First-principles data

stannite CZTS, hafnium on the tin site, 12.5% Hf by BLYP -> calculated largest gap near E_F 0.393 eV, calculated E_gap (HOMO-LUMO) 0.393 eV
tetragonal AgBaFSe (P4/nmm) by PET-MAD-S 1.6 (machine-learned potential) -> cell volume per atom 22.6 Å3/atom
trigonal CsMo2O8V (10-10) (P-3m1), 4.9 Å film by hybrid DFT (HSE06) -> calculated bandgap 2.13 eV
rhombohedral Ag2Cu3Pd6 (R-3m), cadmium on the palladium site (next to 3 Ag and 9 Pd), 16.7% Cd by DFT (r2SCAN) (remark: doubtful) -> cell length c 72.32 Å